When a surface Zr atom (bonded to 6 O, and to S of the adsorbate; 1.3 Å below the adsorbate-free surface's top heavy atom) beside reacted H2S (split into SH (on Zr) and H (on O)) on bare m-ZrO$_2$($\bar{1}$11) surface (surface coverage 0.75 nm⁻²) is calculated with PBEsol ΔSCF on r2SCAN+rVV10 geometries (remark: its lab check passed, but had no case like this; other products may be lower; less sure for a transition metal in a compound), the Zr 3d5/2 relative binding energy (substrate line set to zero) is -0.17 eV.

We ran ωB97M-V/SMD//B3LYP-D4 on the second transition state in the aqueous cleavage of the Si-N bond of Si(NH2)3-N(SiH3)2 (a cluster model of silicon nitride) by HF with acetic acid (3 further explicit waters, etchant at 1 mol/L, its parts already together, associative path; at this point: H transfer) and found that its Wiberg bond order between the central Si and the leaving N is 0.72, its q$_{IAO}$(central Si) is 1.76 e and its IAO partial charge of the leaving nitrogen atom is -1.32 e.

We ran transition-state theory with Eckart tunneling on ωB97M-V//ωB97X-D3(BJ) on the gas-phase reaction Hf(CH3)2Cp2 + cyclo[OSiH2OSiH2] → Hf(OSiH2OSiH2CH3)(CH3)Cp2 (second reactant: a molecular model of a siloxane ring of two Si; surface modeled: silica) (remark: not checked against measurements; overstated, as the saddle lies below the reactants) and found that its log₁₀ of the second-order rate constant (cm³ molecule⁻¹ s⁻¹) in the infinite-pressure limit at 100 °C is -17.3, its log₁₀ of the second-order rate constant (cm³ molecule⁻¹ s⁻¹) in the infinite-pressure limit at 200 °C is -17.1, its log₁₀ of the second-order rate constant (cm³ molecule⁻¹ s⁻¹) in the infinite-pressure limit at 300 °C is -17.0 and its log₁₀ of the second-order rate constant (cm³ molecule⁻¹ s⁻¹) in the infinite-pressure limit at 400 °C is -16.9.

We ran ωB97M-V/SMD//B3LYP-D4 on the third transition state in the aqueous cleavage of the Si-O bond of Si(OSiH3)2F-OSiH3 (a cluster model of SiO2) by water (helped by H2SO4) (3 further explicit waters, etchant at 1 mol/L, its parts already together, associative path; at this point: Si-O breaks) and found that its Wiberg bond order between the central Si and the leaving O is 0.18, its q$_{IAO}$(central Si) is 1.96 e and its IAO partial charge of the leaving oxygen atom is -0.87 e.

When the fourth intermediate in the aqueous cleavage of the Si-N bond of Si(NH2)2F-NHSiH3 (a cluster model of silicon nitride) by H3PO4 (4 further explicit waters, etchant at 1 mol/L, associative path; at this point: adduct) is calculated with ωB97M-V/SMD//B3LYP-D4, the Wiberg bond order between the central Si and the leaving N is 0.63, the q$_{IAO}$(central Si) is 1.79 e and the IAO partial charge of the leaving nitrogen atom is -1.16 e.

We ran r2SCAN+rVV10 on a free-standing (112) slab of tetragonal (P42/nmc) HfO$_2$ with 8 cation layers (indices based on a 3.6 × 3.6 × 5.2 Å unit cell, F substituted for 2 O per 36 Å² on each face, 2 F per O removed) (remark: not checked against measurements; it may have no barrier to the lower form; only metastable) and found that its specific surface energy (mean of both faces, relative to the crystal and free HF and H2O at 0 K) is -0.47 J m-2, its energy with respect to the bulk monoclinic (P21/c) phase and isolated HF and H$_2$O molecules at 0 K is -6.8 meV per cation, its surface reaction energy for HF on the bare film, per O swapped for 2 F with H$_2$O eliminated (negative if downhill) is -2.907 eV, its relative energy (vs. this slab's lowest-energy structure found) is 34 meV per cation, its absolute value of the vacuum-level discontinuity across the film is 0.03 eV and its IP − IP_bare (each from the bulk valence band edge and averaged over both faces) is 3.29 eV.

When an inhibitor layer of benzotriazole (bound by benzotriazole → C6H4N3* + ½ H2) on clean TiN(100) (1.78 nm² supercell) is calculated with rev-vdW-DF2//r2SCAN+rVV10 (remark: r2SCAN+rVV10 missed its lab check on layers' densities and losses; its electronic state is in doubt), the ΔE per molecule added, θ = 3.4 → 3.9 nm⁻² is -1.98 eV, the ΔE per molecule added, θ = 3.9 → 4.5 nm⁻² is -1.50 eV, the ΔE per molecule added, θ = 4.5 → 5 nm⁻² is -0.52 eV and the ΔE per molecule added, θ = 5 → 5.6 nm⁻² is 1.53 eV.

We ran rev-vdW-DF2 on CO* on Rh(111) (surface cell area 1.01 nm²) and found that its mean adsorption energy (per adsorbate, negative for favorable adsorption) at a surface density of 1.0 nm⁻² is -2.10 eV, its mean adsorption energy (per adsorbate, negative for favorable adsorption) at a surface density of 4.0 nm⁻² is -2.07 eV, its mean adsorption energy (per adsorbate, negative for favorable adsorption) at a surface density of 6.0 nm⁻² is -2.04 eV, its mean adsorption energy (per adsorbate, negative for favorable adsorption) at a surface density of 7.9 nm⁻² is -2.01 eV, its mean adsorption energy (per adsorbate, negative for favorable adsorption) at a surface density of 9.9 nm⁻² is -1.93 eV and its mean adsorption energy (per adsorbate, negative for favorable adsorption) at a surface density of 11.9 nm⁻² is -1.88 eV.

When Ce-doped monoclinic Hf$_{0.5}$Zr$_{0.5}$O$_2$ (P21/c) with 12.5% of cation sites substituted (stress-free, Hf$_{14}$Zr$_{14}$Ce$_4$O$_{64}$ SQS supercell, one configuration) is calculated with r2SCAN+rVV10, the effective coordination number around Ce is 6.7, the mean interatomic distance from Ce to its bonded neighbors is 2.254 angstrom, the effective coordination number around Hf is 6.7, the mean interatomic distance from Hf to its bonded neighbors is 2.133 angstrom, the effective coordination number around Zr is 6.7 and the mean interatomic distance from Zr to its bonded neighbors is 2.146 angstrom.

When the rupture of the Si–N bond of SiH(NH$_2$)$_2$–NHSiH$_3$ (a model compound for polysilazane or hydrogen-rich nitride) by the combined action of HF and H$_3$O⁺ in aqueous media (with 3 extra water molecules treated explicitly, 1 mol L⁻¹ preassembled etchant, via an associative pathway) is calculated with r2SCAN-D4/SMD//B3LYP-D4 (remark: this method missed its lab check; the change with temperature is unreliable; probably overstates the barrier, as another protonated group would leave first; ωB97M-V's Si-N barriers are far below those from measured etch rates), the decadic logarithm of the Eyring–Polanyi rate per bond in s⁻¹ at 80 °C with the pre-formed etchant complex at 1 mol dm⁻³ is 10.1.

When Sr on the Hf sublattice at the 180° domain boundary on (100) in polar orthorhombic Hf$_{0.5}$Zr$_{0.5}$O$_2$ (Pca2_1, No. 29) (with the tetragonal pattern reversed and the polar layers in register, cations ordered in planes that alternate along c, charge -2, defect at (0, 0, 0) of the non-polar parent's cell, one defect per 51 Å² of wall, wall moving with oxygen crossing the cation plane) is calculated with r2SCAN on r2SCAN+rVV10 geometries (remark: not checked against measurements; uncorrected for its images' field, which can attract the wall), the barrier to the wall stepping through the defect in the more favourable direction is 0.069 eV, the domain-wall step barrier through the defect, harder direction is 0.327 eV, the maximum cumulative energy rise as the domain wall passes the defect, easier direction is 0.442 eV and the maximum cumulative energy rise as the domain wall passes the defect, harder direction is 0.479 eV.

When MoCl5 adsorbed on a full inhibitor layer of diethyl disulfide (bound by Et2S2 → 2 C2H5S*; 2.7 per nm²) on pristine W(110) (1.48 nm² supercell) is calculated with rev-vdW-DF2//r2SCAN+rVV10 (remark: not checked against measurements; the inhibitors move aside, over an unknown barrier), the adsorption energy of the intact molecule, negative when bound is -3.64 eV.

We ran HSE06 on r2SCAN geometries on a Ga atom (bonded to 4 O; 3.36 Å from the defect) at interstitial H (charge -1; as H on metal; nearest metals Ga at 1.9 Å, In at 1.9 Å, Ga at 3.2 Å, Ga at 3.2 Å and Ga at 3.4 Å) in amorphous InGaZnO4 (remark: such values missed their lab check; a learned potential made the glass; usually not the lowest form at this charge; includes a lasting rearrangement of the glass) and found that its ⁷¹Ga quadrupole coupling C_Q (eQV_zz/h) is 14.0 MHz.

We ran r2SCAN+rVV10 on the etch step H2O2(g) → OH (on its neighbour Si) + OH (on the site's own Si), with the surface's Si-Si (the named bond) parted, which frees SiF3(OH) (the first reaction of H2O2 near the Si-Si back bond of (*Si)SiF3; once the site has reacted with 2 HF) on Si(111) covered by 1 ML H (one per top Si atom) (1.15 nm² surface cell) and found that its zero-point vibrational energy correction to the barrier from the adsorbed state is -0.06 eV, its difference in zero-point vibrational energy between the transition state and the separated reactants is -0.01 eV, its zero-point correction to the adsorption energy before reaction is 0.05 eV and its ZPE(product) − ZPE(separated reactants) is 0.06 eV.

When Pca2₁ ZrO$_2$ with 12.5% La on cation sites and 6.25% F on anion sites (stress-free, one Zr$_{28}$La$_4$O$_{60}$F$_4$ SQS, homogeneous ferroelectric reversal along the tetragonal-mediated path) is calculated with r²SCAN (remark: not checked against measurements), the ferroelectric switching barrier is 43.9 meV per formula unit, the reaction energy of polarization switching, E$_{final}$ − E$_{initial}$, without dopant rearrangement is 33.7 meV per formula unit and the P$_{sp}$ (half the switching charge along c) is 39.8 μC cm⁻².

When the elementary step WBr5* + SiH3* → WBr4* + SiH3Br* on Si-terminated tetragonal WSi2(112) is calculated with r2SCAN+rVV10//rev-vdW-DF2 (remark: this method puts whole depositions too far uphill; the surface itself rearranges), the reaction energy for separately adsorbed reactants and products is 1.00 eV.

When the gas-phase addition MoO2F2 + Si2H6 → MoO(SiH3O)(SiH3)F2 is calculated with ωB97X-D3(BJ), the Hirshfeld charge of Mo in the first reactant is 1.10 e, the second-reactant Si-Si bond length for the bond that reacts is 2.33 angstrom, the Mayer bond order of the reacting Si–Si bond in the second reactant is 0.95 and the partial atomic charge (Hirshfeld) on the reacting silicon of the second reactant is 0.2 e.

We ran GGA-PBEsol on Ag substituting for Ru at the basal ⟨a⟩ edge dislocation in Ru (space group No. 194) (b = 1/3⟨11-20⟩, ξ ∥ ⟨1-100⟩, gliding on (0001), periodic images of the defect 9.3 Å apart along the line) and found that its shortest interatomic distance to Ag at the core is 2.59 angstrom, its Löwdin charge on Ag at the dislocation core is 0.48 e, its distance of the lowest-energy site from the dislocation core centre is 1.8 angstrom and its excess Voronoi volume of its most stable site in the clean dislocation core is 8.9 %.

We ran PBE0-D3(BJ)/SMD//B3LYP-D4 with no outer waters on the aqueous conversion of [Fe(OH)3(H2O)3] (distorted octahedral, sextet) to [Fe(OH)3(H2O)2] (trigonal bipyramidal, sextet) (mass-balanced with liquid-phase water) (remark: not checked against measurements) and found that its standard Gibbs free energy change at 25 °C is -15.7 kJ mol⁻¹.

When the second transition state in the aqueous cleavage of the Si-H bond of Si(SiH3)(PH2)(OH)-H (a cluster model of silicon with phosphorus) by OH⁻ (3 further explicit waters, etchant at 1 mol/L, associative path; at this point: Si-H breaks) is calculated with ωB97M-V/SMD//B3LYP-D4, the Wiberg bond order between the central Si and the leaving H is 0.21, the q$_{IAO}$(central Si) is 1.15 e and the IAO partial charge of the leaving hydrogen atom is -0.43 e.

We ran transition-state theory on ωB97M-V//r2SCAN+rVV10 on H2 adsorbed on a full inhibitor layer of methanethiol (bound by MeSH + OH* → CH3S* + H2O; 4.5 per nm²) on amorphous Al$_2$O$_3$ surface with an OH density of 7.2 nm⁻² (1.11 nm² supercell) (remark: r2SCAN+rVV10 missed its lab check on layers' densities and losses; one patch of a glass that a learned potential made; the slab has a lower form) and found that its Arrhenius activation energy of molecular desorption at 250 °C is 0.02 eV, its base-10 logarithm of the rate constant for desorption of the intact molecule in s⁻¹ at 150 °C is 12.6, its base-10 logarithm of the rate constant for desorption of the intact molecule in s⁻¹ at 250 °C is 12.6, its base-10 logarithm of the rate constant for desorption of the intact molecule in s⁻¹ at 350 °C is 12.7 and its base-10 logarithm of the rate constant for desorption of the intact molecule in s⁻¹ at 450 °C is 12.7.

We ran RPBE//rev-vdW-DF2 on SiBrI$_2$(a) → SiI$_2$(a) + Br(a) on the Si-terminated (10$\bar{1}$2) face of TaSi$_2$ and found that its activation barrier relative to the adsorbed reactant is 0.28 eV.

When atomic Cl adsorbed on a free monolayer of WS2 (coverage 0.72 per nm²) is calculated with rev-vdW-DF2//r2SCAN+rVV10 (remark: not checked against measurements), the binding energy to the surface (negative if bound) is -0.94 eV and the adsorption energy using one-half the total energy of free Cl$_2$ as the zero is 0.47 eV.

We ran CCSD(T)//ωB97X-D3(BJ) on the gas-phase ion-pair formation e⁻ + SeH(iPr) → SeH⁻ + iPr⁺ + e⁻ (remark: not checked against measurements) and found that its thermochemical threshold at 0 K is 7.88 eV.